As4 Be1 Si2 Zn1 (Pc, no. 7); HSE06; computed least direct gap: 1.87 eV; computed band gap with spin-orbit coupling: 1.55 eV
Ni2Cu3Bi (P4/nmm); r2SCAN; bulk modulus: 55 GPa
Ga16 Ir15 (Cmmm, no. 65), neutral iridium monovacancy; r2SCAN; change of the net moment by a vacancy: 0.00 μB
Rb2SrB3CN2 (P1); r2SCAN+rVV10; bulk modulus: 37 GPa
Hf9AlSi4 (Fmmm), (001) surface, another cut; r2SCAN; surface energy: 1.9 J/m2
Cu6 F42 Mn1 Sb6 Ti1 (R-3, no. 148); r2SCAN; bulk modulus: 11 GPa
Al1 As2 Cs3 Li2 Te1 (Cmme, no. 67); HSE06; computed band gap: 2.2 eV
Ge5 Mo1 Nb4 Sb5 (P4/nmm, no. 129); r2SCAN; volume: 19 Å³/atom
Li7 Mg1 N9 O7 Si8 (P1, no. 1); r2SCAN+rVV10; density: 2.82 g/cm³; energy above competing phases: 42 meV/atom; cohesive energy: 5.56 eV/atom
Al1 Gd1 O5 Ti1 (P-1, no. 2); r2SCAN+U; shear modulus: 84 GPa; Young's modulus: 217 GPa
Nd(NH2SO3)3·2H2O (P-1, no. 2); r2SCAN+D4; density: 2.74 g/cm³; energy above competing phases: 86 meV/atom
Lu1 O3 Rh1 (Pnma, no. 62); the study of doping limits (r2SCAN, against HSE06's band edges); n-type doping limit below the conduction-band bottom: 0.76 eV; p-type doping limit above the valence-band top: -1.06 eV